First-principles data

crystal	symmetry	theory	result
Ag6IF12	R-3	DFT (r2SCAN)	spontaneous magnetization 0.038 T; spin polarization ratio at the Fermi level -92 %
LaSbO4	P21/c	DFT (r2SCAN)	elastic modulus c46 -6.3 GPa
lacunar spinel Ti4GaS8	-	DFT (r2SCAN)	PDOS(E_F) of gallium 4s orbitals per eV per atom of Ga 0.024; PDOS(E_F) of gallium 4p orbitals per eV per atom of Ga 0.031; PDOS(E_F) of titanium 3d orbitals per eV per atom of Ti 0.54; PDOS(E_F) of sulfur 3p orbitals per eV per atom of S 0.040
La2SiO4Te	Pbcm	r2SCAN shifted to the HSE06 gap	static refractive index n(0) 2.31; high-frequency relative permittivity 5.34; 589 nm refractive index 2.44; birefringence Δn at long wavelengths 0.051; birefringence Δn at 589 nm 0.053; Abbe's number 13